Computed values

| Compound | Symmetry | Case | Functional | Remark | Result | expt. |
|---|---|---|---|---|---|---|
| OsBi₂₄As₇S₄₈ | #1 | - | r2SCAN+rVV10 | - | density ρ 5.93 g cm⁻³; energy relative to competing phases 71 meV per atom; cohesive energy of the solid 3.31 eV atom⁻¹ | - |
| zirconium nitride Zr₇N₈ | #2 | dilute Rh impurity | r2SCAN | - | dilute heat of solution of Rh 1.91 eV; solution energy of Rh at the solubility limit 2.31 eV; Rh solute misfit volume ΔV 0.7 Å^3 | - |
| bismuth gallium selenide BiGaSe | #62 | - | r2SCAN+rVV10 | - | magnetic moment per atom 0.00 μB/atom | - |
| RbScW2O8 | P-3m1 | neutral W vacancy | r2SCAN | - | change in net spin moment caused by a single vacancy 0.00 μB | - |
| Dy-Pd-Tl compound DyPdTl | #189 | - | r2SCAN | 4f moments left out | magnetic moment per atom 0.00 μB/atom | - |
| Cs-Ag-Sn compound Cs₃AgSn₄ | #59 | - | r2SCAN+rVV10 | - | K_0 16 GPa | - |
| Ruddlesden-Popper Sr2ZrO4 | I4/mmm | - | an optimally tuned hybrid with spin-orbit coupling | - | calculated band-gap energy 5.54 eV | - |
| Mg2ZnTe3 | Cc | - | r2SCAN+rVV10, with faces that a learned potential relaxed and DFT didn't | - | E_form of a 5 nm particle from MLFF-relaxed slabs not re-relaxed in DFT -0.732 eV atom⁻¹ | - |
| Li3MgAg6 | P4mm | - | r2SCAN | - | density ρ 6.99 g cm⁻³; energy relative to competing phases 23 meV per atom; cohesive energy of the solid 2.50 eV atom⁻¹; density of states at the Fermi energy 0.29 per eV per atom | - |
| silver aluminum telluride AgAl₅Te₈ | #111 | (0 0 1) face | r2SCAN+rVV10 | may be polar | E_surf 0.44 J m⁻² | - |
| thorium cobalt carbide Th₂CoC | #63 | - | r2SCAN | - | magnetic moment per atom 0.00 μB/atom | - |
| Sc5MgAl4 | P4/mmm | - | r2SCAN | - | density ρ 2.98 g cm⁻³; energy relative to competing phases 20 meV per atom; cohesive energy of the solid 4.01 eV atom⁻¹; density of states at the Fermi energy 0.48 per eV per atom | - |
| Ti-Re compound Ti₃₅Re | #187 | - | r2SCAN | - | magnetic moment per atom 0.00 μB/atom | - |
| Ca12Fe3InAl4Zr8Si4O48 | C2 | - | r2SCAN+U | - | cell volume per atom 12.4 Å³ per atom | - |
| lanthanum silicide La₃Si | #62 | (0 1 0) face | PBEsol | - | electron work function 2.70 eV | - |
| uzonite (As₄S₅) | - | Nᵢ center | r2SCAN+rVV10, against HSE06's band edges | - | donor ionization energy ΔE_D from the conduction band edge 1.75 eV; acceptor ionisation energy (E_A − E_V) 1.27 eV; deepest defect energy level (above the VBM or below the CBM, whichever is closer) 1.25 eV | - |
| N₂S₄O₂ | #2 | - | r2SCAN+rVV10 | - | heat of formation -0.11 eV atom⁻¹ | - |
| wurtz-stannite HgAg₂GeS₄ | #31 | - | r2SCAN | - | cell volume per atom 23.1 Å³ per atom | - |
| Zn3Sb2 | C2/m | - | r2SCAN+rVV10 | - | density ρ 5.91 g cm⁻³; energy relative to competing phases 23 meV per atom; cohesive energy of the solid 2.15 eV atom⁻¹; density of states at the Fermi energy 0.01 per eV per atom | Zn3Sb2 (phase not stated): density 6.327 g/cm³ (specific gravity) |
| epsilon1-Cu3Ge | Pmmn | (001) surface | r2SCAN | - | F adsorption energy (r2SCAN) -0.20 eV | - |
| strontium fluoride Sr₂F₅ | #72 | - | r2SCAN | - | heat of formation -3.61 eV atom⁻¹ | - |
| Zn2Al2O5 | R3m | - | r2SCAN | - | cell volume per atom 10.2 Å³ per atom | - |
| Sr2MgGa3 | Cm | - | r2SCAN | - | shear modulus μ 28 GPa; Young modulus 69 GPa | - |
| Sc3Al | P63/mmc | - | r2SCAN | - | heat of formation -0.29 eV atom⁻¹ | - |